According to SevenNet-0 (machine-learned potential), wurtzite BeTe(11-20) surface (4.0 Å film) has a surface energy of 0.36 J/m². At the WC level, rhombohedral In2S3(10-11) surface in R-3c (5.5 Å film) (remark: doubtful: it includes the strain energy of another functional's geometry) shows a surface energy of 0.41 J/m². At the vdW-DF-cx level, the (010) surface of LaNiC2 in Amm2 (6.9 Å film) (remark: doubtful: it includes the strain energy of another functional's geometry) shows a surface energy of 2.12 J/m². According to WC, cubic Fe(111) surface in Fm-3m (11.8 Å film) (remark: doubtful) has a surface energy of 3.12 J/m². Measurements on Fe (phase not stated) find a mean surface energy of 2.08 J/m² (at the melting point). At the vdW-DF2 level, ilmenite CdSnO3(0001) surface in R-3 (20.0 Å film) (remark: doubtful: it includes the strain energy of another functional's geometry) shows a surface energy of 0.85 J/m². According to GGA-PBEsol, tetragonal BaCoFeAs2(100) surface in I-4m2 (5.8 Å film) (remark: doubtful) has a surface energy of 1.40 J/m². According to r²SCAN+rVV10, ThCr2Si2-type BaFe2As2(101) surface (7.6 Å film) (remark: doubtful: it includes the strain energy of another functional's geometry) has a surface energy of 1.38 J/m². According to DFT-LDA, monoclinic GaAlS3(001) surface in C2/m (13.8 Å film) (remark: doubtful: it includes the strain energy of another functional's geometry) has a surface energy of 0.83 J/m². At the GGA-PBEsol level, alpha-CuInSe2(110) surface (6.1 Å film) shows a surface energy of 0.39 J/m². At the SevenNet-0 (machine-learned potential) level, tetragonal Ti3Nb(100) surface in I4/mmm (4.0 Å film) shows a surface energy of 1.63 J/m². At the PET-OMat-S (machine-learned potential) level, a (0001)-oriented surface of quartz (SiO2) in P3_221 (7.4 Å film) shows a surface energy of 2.24 J/m². In the lab, SiO2 (quartz, P3121) shows a mean surface energy of 0.78 J/m² (powder). At the r²SCAN level, tetragonal HfZrO4(110) surface in I4_1/a (7.1 Å film) shows a surface energy of 1.23 J/m². According to DFT-LDA, trigonal LaNdO3(11-20) surface in P3m1 (3.8 Å film) has a surface energy of 1.09 J/m². According to GGA-PBEsol, trigonal MgZnO2(11-20) surface in P3m1 (6.5 Å film) has a surface energy of 1.24 J/m². At the GGA-PBE level, monoclinic Cu2InAlO4(010) surface in C2/m (6.2 Å film) shows a surface energy of 0.72 J/m². At the GGA-PBEsol level, the (110) surface of Mg4ZnO5 in C2/m (11.3 Å film) shows a surface energy of 2.40 J/m². At the GGA-PBEsol level, cubic RuCoZnGe(110) surface in F-43m (4.1 Å film) shows a surface energy of 1.86 J/m². According to MACE-MPA-0 (machine-learned potential), hexagonal YTe(11-20) surface in P6_3/mmc (6.4 Å film) has a surface energy of 0.67 J/m². According to GGA-PBEsol, GaSb(110) surface (13.0 Å film) has a surface energy of 0.56 J/m². At the PET-OMAD-S (machine-learned potential) level, tetragonal Li2GaPTe(110) surface in P4/mmm (5.1 Å film) shows a surface energy of 0.35 J/m². According to DFT-LDA, InP(110) surface (10.5 Å film) (remark: doubtful: it includes the strain energy of another functional's geometry) has a surface energy of 0.78 J/m². As measured, it has a surface energy of 0.86 J/m² (single crystal, (110) face, indentation bend fracture). According to PET-OMAD-S (machine-learned potential), orthorhombic HfTiSi4(010) surface in Amm2 (7.2 Å film) has a surface energy of 2.03 J/m². According to r²SCAN, AlN(10-10) surface (8.1 Å film) (remark: doubtful: it includes the strain energy of another functional's geometry) has a surface energy of 2.35 J/m². At the r²SCAN level, orthorhombic TiNbSi4(010) surface in Amm2 (5.3 Å film) shows a surface energy of 2.07 J/m². According to MS2, monoclinic In3Al2GaP3As3(010) surface in Cm (18.4 Å film) (remark: doubtful: it includes the strain energy of another functional's geometry) has a surface energy of 0.77 J/m². According to PBE+D3, the (11-20) surface of Al4P3As in R3m (3.9 Å film) (remark: doubtful: it includes the strain energy of another functional's geometry) has a surface energy of 0.85 J/m². At the LAK level, β-Si3N4(0001) surface in P6_3/m (5.9 Å film) (remark: doubtful: it includes the strain energy of another functional's geometry) shows a surface energy of 2.86 J/m². In experiments on Si3N4 (phase not stated), the mean surface energy is 1.8 J/m² (clean powder surface). According to GGA-PBEsol, orthorhombic Cu3Zn(110) surface in Pmmm (8.4 Å film) has a surface energy of 1.39 J/m². At the r²SCAN level, monoclinic Hf2ZrTiN4(010) surface in C2/m (6.3 Å film) shows a surface energy of 2.90 J/m². At the MACE-MPA-0 (machine-learned potential) level, rhombohedral Ag2TaNbO6(11-20) surface in R-3 (10.9 Å film) shows a surface energy of 0.52 J/m². According to GGA-PBEsol, GaP(110) surface (9.7 Å film) (remark: doubtful: it includes the strain energy of another functional's geometry) has a surface energy of 0.88 J/m². When the (110) surface of GaP (F-43m) is measured, the surface energy is 1.5 J/m² (single crystal, (110) face, indentation bend fracture). According to GGA-PBE, the (010) surface of CdHgZnS3 in Cm (6.1 Å film) has a surface energy of 0.31 J/m².